- CrCu2FeO4 (R-3m, rhombohedral): r2SCAN+U density 5.54 g/cm³, energy above competing phases 6 meV/atom
- Mn2NiO6V (P1, triclinic): r2SCAN+U+rVV10 formation energy -1.97 eV/atom
- LaMnO3 (P21/c): r2SCAN+U density 6.59 g/cm³, energy above competing phases -36 meV/atom [lab value: LaMnO3 (Pnma): density = 6600 kg/m³ (298 K, from lattice constants)]
- MnNiSi (P-62m): DFT (PBE) shear modulus 81 GPa, Young's modulus 208 GPa